DFT results

crystal  symmetry  case  method  remark  result
SrCuF₆  R-3m, #166  (10-11) face, terminated by a half layer of Sr, with 2 F beneath  DFT (r2SCAN)  -  surface energy 0.65 J/m2
Ho₂FeC₄  Ibam, #72  -  DFT (r2SCAN)  -  volume 12.6 Å³/atom
Ba₆SrZr(BO₃)₆  R-3, #148  lithium substitutional on strontium  DD-RSH-CAM  further charges may be stable  transition level above valence band (0/-1) 2.40 eV; transition level below conduction band (0/-1) 5.57 eV
tetragonal Heusler Rh₂FeSb  -  (1 1 2) face, Rh₂FeSb-terminated, with Rh₂FeSb beneath  DFT (r2SCAN)  -  surface energy 1.10 J/m2